Computed values

With PBEsol with a finer k-mesh on r2SCAN+rVV10 geometries, we obtain for a shorted capacitor of wurtzite AlN (0001) between Pt(111) electrodes (8 cation planes thick, fcc Pt strained to fit the film, abrupt single-domain model, with 1 N removed and 1 O added for each outermost cation at its top interface, polarized away from the top interface) (remark: the same calculation in HSE06 missed its lab check; an electrode reconstructed) an electron barrier (interface that the polarization points away from) of 2.39 eV, an electron barrier (interface that the polarization points toward) of 2.98 eV, a hole barrier (interface that the polarization points away from) of 1.85 eV and a hole barrier (interface that the polarization points toward) of 1.26 eV.
With r2SCAN+rVV10, we obtain for a shorted capacitor of polar (Pca21) Hf0.5Zr0.5O2 (001) between Mo(110) electrodes (8 cation planes thick, ordered alloy, bcc Mo strained to fit the film, abrupt single-domain model, polarization counted from cubic fluorite, with Hf in place of all the outermost cations at its top interface, polarized toward the top interface) (remark: the same calculation in HSE06 missed its lab check) an electron barrier (interface that the polarization points away from) of 1.55 eV, an electron barrier (interface that the polarization points toward) of 1.50 eV, a hole barrier (interface that the polarization points away from) of 3.05 eV and a hole barrier (interface that the polarization points toward) of 3.10 eV.
With HSE06 band edges on the r2SCAN+rVV10 line-up, we obtain for a shorted capacitor of polar (Pca21) Hf0.5Zr0.5O2 (001) between TiN(110) electrodes (8 cation planes thick, ordered alloy, rock-salt TiN strained to fit the film, abrupt single-domain model, polarization counted from cubic fluorite) (remark: this method missed its lab check) an electron barrier (interface that the polarization points toward) of 1.00 eV.
With r2SCAN+rVV10, we obtain for a shorted FeCAP made of (001)-oriented Pca21 HfO2 and (111)-oriented, titanium-terminated TiN electrodes (8 cation planes thick, rock-salt TiN strained to fit the film, abrupt single-domain model, polarization counted from cubic fluorite, with 1/2 O removed and 1/2 N added for each outermost cation at its top interface, polarized toward the top interface) (remark: the same calculation in HSE06 missed its lab check; a band edge is near the Fermi level in r2SCAN+rVV10, so carriers may spill into the film; electrons in the film probably pin an interface's barrier) an electron barrier (interface that the polarization points away from) of 1.04 eV, an electron barrier (interface that the polarization points toward) of 0.26 eV, a hole barrier (interface that the polarization points away from) of 3.89 eV and a hole barrier (interface that the polarization points toward) of 4.67 eV.
Calculations on a short-circuited capacitor of tetragonal P4mm KNbO3(001) with Ir-terminated IrAl(001) electrodes (16 cation planes thick, ending in NbO2 below and KO above, CsCl-type IrAl strained to fit the film, abrupt single-domain model, polarized toward the top interface, reached by spontaneous reversal from the opposite polarity) with r2SCAN+rVV10 (remark: the same calculation in HSE06 missed its lab check; the electrode is strained by up to 6.1%; sensitive to the k-mesh; carriers spilled into the film in r2SCAN+rVV10, so barriers and fields reflect a pinned band edge, not the interface) yield an electron barrier (interface that the polarization points away from) of 0.13 eV, an electron barrier (interface that the polarization points toward) of -0.30 eV, a hole barrier (interface that the polarization points away from) of 1.85 eV and a hole barrier (interface that the polarization points toward) of 2.28 eV.
With PBEsol with a finer k-mesh on r2SCAN+rVV10 geometries, we obtain for wurtzite Al0.86Sc0.14N(0001) sandwiched between short-circuited Ti(0001) electrodes (film thickness 8 cation layers, ordered zigzag chains of the minor cation, hcp Ti constrained to the film's in-plane lattice, one domain) (remark: the same calculation in HSE06 missed its lab check; an interface reacted) an electron barrier (interface that the polarization points away from) of 0.62 eV, an electron barrier (interface that the polarization points toward) of 1.62 eV, a hole barrier (interface that the polarization points away from) of 2.78 eV and a hole barrier (interface that the polarization points toward) of 1.78 eV.
With HSE06 band edges on the r2SCAN+rVV10 line-up, we obtain for the short-circuited Al/PbZr0.5Ti0.5O3/Al heterostructure (tetragonal P4mm film, all layers (001)-oriented) (16 cation planes thick, ending in (Zr,Ti)O2 below and PbO above, ordered alloy, fcc Al strained to fit the film, abrupt single-domain model, polarized away from the top interface) (remark: this method missed its lab check) an electron barrier (interface that the polarization points away from) of 1.50 eV, an electron barrier (interface that the polarization points toward) of 0.93 eV, a hole barrier (interface that the polarization points away from) of 2.04 eV and a hole barrier (interface that the polarization points toward) of 2.60 eV.
With r2SCAN+rVV10, we obtain for a polar o-phase (Pca21) Hf0.5Zr0.5O2 (111) layer between two grounded Pt (111) contacts (6 cation planes thick, ordered alloy, fcc Pt strained to fit the film, abrupt single-domain model, polarization counted from cubic fluorite, with 1 O added for each outermost cation at its top interface, polarized away from the top interface) (remark: the same calculation in HSE06 missed its lab check; an electrode reconstructed) an electron barrier (interface that the polarization points away from) of 3.06 eV, an electron barrier (interface that the polarization points toward) of 2.40 eV, a hole barrier (interface that the polarization points away from) of 1.51 eV and a hole barrier (interface that the polarization points toward) of 2.17 eV.
Calculations on a short-circuited W(110)/ZrO2(001)/W(110) capacitor with a polar Pca2_1 film (8 cation planes thick, bcc W strained to fit the film, abrupt single-domain model, polarization counted from cubic fluorite, with 1 O removed for each outermost cation at its top interface, polarized toward the top interface) with PBEsol on r2SCAN+rVV10 geometries (remark: the same calculation in HSE06 missed its lab check) yield an electron barrier (interface that the polarization points away from) of 1.16 eV, an electron barrier (interface that the polarization points toward) of 0.40 eV, a hole barrier (interface that the polarization points away from) of 2.70 eV and a hole barrier (interface that the polarization points toward) of 3.46 eV.
Calculations on polar o-phase (Pca21) Hf0.5Zr0.5O2(001) with RuAl(110) top and bottom contacts shorted together (8 cation planes thick, ordered alloy, CsCl-type RuAl strained to fit the film, abrupt single-domain model, polarization counted from cubic fluorite, with 1 O added for each outermost cation at its top interface, polarized away from the top interface) with TASK on r2SCAN+rVV10 geometries (remark: the same calculation in HSE06 missed its lab check; an electrode reconstructed) yield an electron barrier (interface that the polarization points away from) of 2.09 eV, an electron barrier (interface that the polarization points toward) of 2.11 eV, a hole barrier (interface that the polarization points away from) of 3.27 eV and a hole barrier (interface that the polarization points toward) of 3.24 eV.
With PBEsol with a finer k-mesh on r2SCAN+rVV10 geometries, we obtain for (0001)-oriented wurtzite Zn0.67Mg0.33O between shorted (110)-oriented tantalum electrodes (8 cation planes, ordered alloy with the minority cation along zigzag chains, strained bcc Ta electrodes (film lattice), single ferroelectric domain) (remark: the same calculation in HSE06 missed its lab check; an interface reacted; carriers spilled into the film in r2SCAN+rVV10, so barriers and fields reflect a pinned band edge, not the interface) an electron barrier (interface that the polarization points away from) of -0.51 eV, an electron barrier (interface that the polarization points toward) of -0.47 eV, a hole barrier (interface that the polarization points away from) of 2.14 eV and a hole barrier (interface that the polarization points toward) of 2.09 eV.
With r2SCAN+rVV10, we obtain for a short-circuited Mo(110)/HfO2(001)/Mo(110) capacitor with a polar Pca2_1 film (10 cation layers thick, bcc Mo strained to match the film, single domain with abrupt interfaces, polarization relative to cubic fluorite) (remark: the same calculation in HSE06 missed its lab check) an electron barrier (interface that the polarization points away from) of 1.92 eV, an electron barrier (interface that the polarization points toward) of 2.37 eV, a hole barrier (interface that the polarization points away from) of 3.05 eV and a hole barrier (interface that the polarization points toward) of 2.60 eV.
With RPBE on r2SCAN+rVV10 geometries, we obtain for a shorted capacitor of wurtzite Ga0.67Sc0.33N (0001) between Al-ended RuAl(001) electrodes (8 cation planes thick, ordered alloy with zigzag chains of the rarer cation, CsCl-type RuAl strained to fit the film, abrupt single-domain model) (remark: the same calculation in HSE06 missed its lab check) an electron barrier (interface that the polarization points away from) of 1.10 eV, an electron barrier (interface that the polarization points toward) of 0.89 eV, a hole barrier (interface that the polarization points away from) of 2.08 eV and a hole barrier (interface that the polarization points toward) of 2.29 eV.
With PBEsol on r2SCAN+rVV10 geometries, we obtain for a short-circuited Ru(0001)/HfO2(111)/Ru(0001) capacitor with a polar Pca2_1 film (6 cation planes thick, hcp Ru strained to fit the film, abrupt single-domain model, polarization counted from cubic fluorite, with 1/2 O added for each outermost cation at its top interface, polarized away from the top interface) (remark: the same calculation in HSE06 missed its lab check) an electron barrier (interface that the polarization points away from) of 2.32 eV, an electron barrier (interface that the polarization points toward) of 2.03 eV, a hole barrier (interface that the polarization points away from) of 2.01 eV and a hole barrier (interface that the polarization points toward) of 2.30 eV.
Calculations on a shorted capacitor of polar (Pca21) Hf0.5Zr0.5O2 (001) between N-ended VN(111) electrodes (8 cation planes thick, ordered alloy, rock-salt VN strained to fit the film, abrupt single-domain model, polarization counted from cubic fluorite) with RPBE on r2SCAN+rVV10 geometries (remark: the same calculation in HSE06 missed its lab check; an electrode reconstructed; sensitive to spin) yield an electron barrier (interface that the polarization points toward) of 3.03 eV and a hole barrier (interface that the polarization points toward) of 1.19 eV.
Calculations on (0001)-oriented wurtzite AlN between shorted (111)-oriented vanadium electrodes (8-cation-layer monodomain film, abrupt interfaces, body-centered cubic vanadium strained to match) with r2SCAN+rVV10 (remark: the same calculation in HSE06 missed its lab check; an electrode reconstructed) yield an electron barrier (interface that the polarization points away from) of 2.63 eV, an electron barrier (interface that the polarization points toward) of 2.39 eV, a hole barrier (interface that the polarization points away from) of 2.29 eV and a hole barrier (interface that the polarization points toward) of 2.53 eV.
Calculations on a polar o-phase (Pca21) Hf0.5Zr0.5O2 (111) layer between two grounded Rh (111) contacts (6 cation planes thick, ordered alloy, fcc Rh strained to fit the film, abrupt single-domain model, polarization counted from cubic fluorite, with 1 O removed for each outermost cation at its top interface, polarized away from the top interface) with HSE06 band edges on the r2SCAN+rVV10 line-up (remark: this method missed its lab check) yield an electron barrier (interface that the polarization points away from) of 2.07 eV, an electron barrier (interface that the polarization points toward) of 2.53 eV, a hole barrier (interface that the polarization points away from) of 3.67 eV and a hole barrier (interface that the polarization points toward) of 3.22 eV.
With spin-polarized r2SCAN+rVV10 on geometries relaxed without spin, we obtain for a polar o-phase (Pca21) HfO2 (111) layer between two grounded Pd (111) contacts (film: 6 cation layers, single domain, electrodes: FCC Pd strained to film, interfaces: abrupt, polarization reference: cubic fluorite) (remark: the same calculation in HSE06 missed its lab check) an electron barrier (interface that the polarization points away from) of 2.64 eV, an electron barrier (interface that the polarization points toward) of 2.46 eV, a hole barrier (interface that the polarization points away from) of 2.30 eV and a hole barrier (interface that the polarization points toward) of 2.47 eV.
Calculations on a thin-film GaN(0001) capacitor (wurtzite phase, MoO2-terminated SrMoO3(001) electrodes, short-circuited) (8 cation layers thick, cubic perovskite SrMoO3 strained to match the film, single domain with abrupt interfaces) with PBEsol with a finer k-mesh on r2SCAN+rVV10 geometries (remark: the same calculation in HSE06 missed its lab check; a band edge is near the Fermi level in r2SCAN+rVV10, so carriers may spill into the film; in GaN, electron barriers came out too high and hole barriers too low) yield an electron barrier (interface that the polarization points away from) of 1.17 eV, an electron barrier (interface that the polarization points toward) of 0.09 eV, a hole barrier (interface that the polarization points away from) of 0.76 eV and a hole barrier (interface that the polarization points toward) of 1.84 eV.
With LDA on r2SCAN+rVV10 geometries, we obtain for a shorted capacitor of polar (Pca21) ZrO2 (001) between Mo(110) electrodes (8 cation planes thick, bcc Mo strained to fit the film, abrupt single-domain model, polarization counted from cubic fluorite, with 1 O removed for each outermost cation at its top interface, polarized away from the top interface) (remark: the same calculation in HSE06 missed its lab check) an electron barrier (interface that the polarization points away from) of 0.95 eV, an electron barrier (interface that the polarization points toward) of 1.13 eV, a hole barrier (interface that the polarization points away from) of 2.86 eV and a hole barrier (interface that the polarization points toward) of 2.68 eV.
With r2SCAN+rVV10, we obtain for a shorted capacitor of polar (Pca21) Hf0.5Zr0.5O2 (111) between Ru(0001) electrodes (6 cation planes thick, ordered alloy, hcp Ru strained to fit the film, abrupt single-domain model, polarization counted from cubic fluorite, with Hf in place of all the outermost cations at its top interface, polarized toward the top interface) (remark: the same calculation in HSE06 missed its lab check) an electron barrier (interface that the polarization points away from) of 1.81 eV, an electron barrier (interface that the polarization points toward) of 1.92 eV, a hole barrier (interface that the polarization points away from) of 2.77 eV and a hole barrier (interface that the polarization points toward) of 2.65 eV.
Calculations on a shorted capacitor of polar (Pca21) Hf0.5Zr0.5O2 (001) on Ti-ended TiN(111) and under Ta(110) (8 cation planes thick, ordered alloy, rock-salt TiN and bcc Ta strained to fit the film, abrupt single-domain model, polarization counted from cubic fluorite, polarized toward the top interface) with HSE06 band edges on the r2SCAN+rVV10 line-up (remark: this method missed its lab check) yield an electron barrier (interface that the polarization points away from) of 1.42 eV, an electron barrier (interface that the polarization points toward) of 2.14 eV, a hole barrier (interface that the polarization points away from) of 4.36 eV and a hole barrier (interface that the polarization points toward) of 3.65 eV.
With HSE06 band edges on the r2SCAN+rVV10 line-up, we obtain for (0001)-oriented wurtzite Al0.67Sc0.33N between shorted (110)-oriented molybdenum electrodes (8 cation planes thick, ordered alloy with zigzag chains of the rarer cation, bcc Mo strained to fit the film, single domain, with Ti in place of the metal of the electrode's first plane at its top interface, polarized toward the top interface) (remark: this method missed its lab check; an interface reacted) an electron barrier (interface that the polarization points away from) of 1.40 eV, an electron barrier (interface that the polarization points toward) of 1.20 eV, a hole barrier (interface that the polarization points away from) of 2.81 eV and a hole barrier (interface that the polarization points toward) of 3.01 eV.
Calculations on a short-circuited Ru(0001)/ZrO2(111)/Ru(0001) capacitor with a polar Pca2_1 film (6 cation planes thick, hcp Ru strained to fit the film, abrupt single-domain model, polarization counted from cubic fluorite, with 1 O removed for each outermost cation at its top interface, polarized toward the top interface) with TASK on r2SCAN+rVV10 geometries (remark: the same calculation in HSE06 missed its lab check) yield an electron barrier (interface that the polarization points away from) of 1.83 eV, an electron barrier (interface that the polarization points toward) of 1.40 eV, a hole barrier (interface that the polarization points away from) of 3.24 eV and a hole barrier (interface that the polarization points toward) of 3.68 eV.
Calculations on a shorted capacitor of polar (Pca21) Hf0.5Zr0.5O2 (001) between Cu(001) electrodes (8 cation planes thick, ordered alloy, fcc Cu strained to fit the film, abrupt single-domain model, polarization counted from cubic fluorite) with r2SCAN+rVV10 (remark: the same calculation in HSE06 missed its lab check) yield an electron barrier (interface that the polarization points away from) of 1.76 eV, an electron barrier (interface that the polarization points toward) of 2.12 eV, a hole barrier (interface that the polarization points away from) of 2.84 eV and a hole barrier (interface that the polarization points toward) of 2.48 eV.
With TASK on r2SCAN+rVV10 geometries, we obtain for a short-circuited Pd(111)/ZrO2(001)/Pd(111) capacitor with a polar Pca2_1 film (film: 8 cation layers, single domain, electrodes: FCC Pd strained to film, interfaces: abrupt, polarization reference: cubic fluorite) (remark: the same calculation in HSE06 missed its lab check; the electrode is strained by up to 5.9%) an electron barrier (interface that the polarization points away from) of 2.55 eV, an electron barrier (interface that the polarization points toward) of 3.25 eV, a hole barrier (interface that the polarization points away from) of 2.56 eV and a hole barrier (interface that the polarization points toward) of 1.85 eV.
Calculations on a short-circuited capacitor of tetragonal P4mm PbZr0.5Ti0.5O3(001) with Ir-terminated IrAl(001) electrodes (16 cation planes thick, ending in (Zr,Ti)O2 below and PbO above, ordered alloy, CsCl-type IrAl strained to fit the film, abrupt single-domain model, polarized toward the top interface) with PBEsol with a finer k-mesh on r2SCAN+rVV10 geometries (remark: the same calculation in HSE06 missed its lab check; the electrode is strained by up to 5.7%; sensitive to the k-mesh) yield an electron barrier (interface that the polarization points away from) of 1.12 eV, an electron barrier (interface that the polarization points toward) of 0.96 eV, a hole barrier (interface that the polarization points away from) of 1.28 eV and a hole barrier (interface that the polarization points toward) of 1.43 eV.
Calculations on a wurtzite Al0.75Y0.25N(0001) film sandwiched between Ta-terminated TaC(111) electrodes under short-circuit conditions (8 cation planes in the film, cation-ordered with zigzag chains of the minority species, lattice mismatch taken up by straining the rock-salt TaC, sharp-interface monodomain model) with r2SCAN+rVV10 (remark: the same calculation in HSE06 missed its lab check; the electrode is strained by up to 6.2%) yield an electron barrier (interface that the polarization points away from) of 0.90 eV, an electron barrier (interface that the polarization points toward) of 1.18 eV, a hole barrier (interface that the polarization points away from) of 2.40 eV and a hole barrier (interface that the polarization points toward) of 2.11 eV.
With RPBE on r2SCAN+rVV10 geometries, we obtain for a shorted FeCAP made of (001)-oriented Pca21 ZrO2 and (111)-oriented, titanium-terminated TiN electrodes (8 cation planes thick, rock-salt TiN strained to fit the film, abrupt single-domain model, polarization counted from cubic fluorite, with 1/2 F added for each outermost cation at its top interface, polarized toward the top interface) (remark: the same calculation in HSE06 missed its lab check) an electron barrier (interface that the polarization points away from) of 0.75 eV, an electron barrier (interface that the polarization points toward) of 0.74 eV, a hole barrier (interface that the polarization points away from) of 3.22 eV and a hole barrier (interface that the polarization points toward) of 3.23 eV.
With r2SCAN+rVV10, we obtain for a short-circuited MIM structure (insulator: wurtzite Al0.86Sc0.14N(0001), electrodes: MoSi2(110)) (8 cation planes thick, ordered alloy with zigzag chains of the rarer cation, tetragonal MoSi2 strained to fit the film, abrupt single-domain model) (remark: the same calculation in HSE06 missed its lab check; the electrode is strained by up to 7.5%; an electrode reconstructed) an electron barrier (interface that the polarization points away from) of 1.80 eV, an electron barrier (interface that the polarization points toward) of 2.06 eV, a hole barrier (interface that the polarization points away from) of 2.19 eV and a hole barrier (interface that the polarization points toward) of 1.93 eV.
With HSE06 band edges on the r2SCAN+rVV10 line-up, we obtain for wurtzite AlN(0001) sandwiched between short-circuited Ru(0001) electrodes (8 cation planes thick, hcp Ru strained to fit the film, abrupt single-domain model, with 2/3 N added for each outermost cation at its top interface, polarized toward the top interface) (remark: this method missed its lab check) an electron barrier (interface that the polarization points away from) of 3.20 eV, an electron barrier (interface that the polarization points toward) of 3.10 eV, a hole barrier (interface that the polarization points away from) of 2.47 eV and a hole barrier (interface that the polarization points toward) of 2.57 eV.
Calculations on a polar o-phase (Pca21) Hf0.5Zr0.5O2 (111) layer between two grounded Ir (111) contacts (6 cation planes thick, ordered alloy, fcc Ir strained to fit the film, abrupt single-domain model, polarization counted from cubic fluorite, with 1/2 O added for each outermost cation at its top interface, polarized away from the top interface) with TASK on r2SCAN+rVV10 geometries (remark: the same calculation in HSE06 missed its lab check) yield an electron barrier (interface that the polarization points away from) of 3.46 eV, an electron barrier (interface that the polarization points toward) of 2.75 eV, a hole barrier (interface that the polarization points away from) of 1.83 eV and a hole barrier (interface that the polarization points toward) of 2.54 eV.